tantalum molybdenum nitride (TaMo<sub>3</sub>N<sub>4</sub>) in P2/m, +1.5% [001] uniaxial strain | PET-OMAD-S (machine-learned potential) | volume: 10.1 Å³/atom